Computed values

| compound | space group | functional | result |
|---|---|---|---|
| CrRh$_{4}$NiGa$_{2}$ | No. 123 | DFT-PBEsol | E$_{form}$ -0.36 eV atom⁻¹ |
| Hf$_{2}$MnIr$_{2}$NiAl$_{2}$ | No. 115 | DFT-r2SCAN | single-crystal elastic constant C33 284.9 GPa; single-crystal elastic constant C44 101.5 GPa; Poisson's ratio ν$_{H}$ in the Hill approximation 0.316; aggregate compressional wave velocity V$_{P}$ 5.005 km s⁻¹; speed of sound (shear waves, polycrystal) 2.595 km s⁻¹; Debye characteristic temperature from elastic data 352.7 K |